r²SCAN run on beta-Ga2O3 (C2/m), Be on Ga's site next to Zr on Ga's site, charge 0, on the Ga site with 4 O at 1.84 to 1.87 Å and the Ga site with 6 O at 1.94 to 2.08 Å, atom: Be with 4 O at 1.62 to 1.74 Å, part of the defect finished: QTAIM atomic charge of Be in the ground state = 1.75 e
r²SCAN run on trimolybdenum silicide (Pm3̄n), interstitial Be (Beᵢ) diffusion finished: beryllium Bader net charge in the minimum-energy state = 1.25 e, Be magnetic moment in the lowest-energy configuration = 0 Bohr magnetons, defect-induced volume change upon relaxation, lowest-energy state = 11.4 Å3, d_min(Be-Mo) in the lowest-energy configuration = 2.01 Å, d_min(Be-Si) in the lowest-energy configuration = 2.23 Å
r²SCAN run on titanium trialuminide (I4/mmm), vacancy-mediated migration of Be, occupying the Al lattice site, associated with a missing Al atom (remark: in the lowest pair an atom of Ti has filled the Al vacancy and left its own site empty) finished: beryllium Bader net charge in the minimum-energy state = 0.03 e, Be magnetic moment in the lowest-energy configuration = 0 Bohr magnetons, defect-induced volume change upon relaxation, lowest-energy state = -7.9 Å3, d_min(Be-Al) in the lowest-energy configuration = 2.55 Å, d_min(Be-Ti) in the lowest-energy configuration = 2.78 Å
r²SCAN run on one extra Be atom in porous carbon-doped silicon oxide (SiCOH) with two methyl groups for each three Si, charge state +2, averaged over the lowest-energy site in each cell (remark: the glass is a bond-switching model) finished: Bader effective charge of Be, positive for electron loss = 1.77 e, spin moment of the whole cell (N↑ − N↓) = 0.0 Bohr magnetons
r²SCAN run on titanium diboride (P6/mmm), point defect Be_B finished: QTAIM atomic charge q(Be) = 1.34 e, Be magnetic moment = 0 Bohr magnetons, V_rel = 3.1 Å3, minimum Be-B distance = 1.81 Å
r²SCAN run on gold (Fm3̄m), vacancy-mediated migration of Be, occupying the Au lattice site, associated with a missing Au atom finished: Bader charge on Be at the saddle point = 1.57 e, local magnetic moment on Be in the transition state = 0 Bohr magnetons, transition-state relaxation volume = -11.0 Å3, nearest beryllium-gold distance at the transition state = 2.35 Å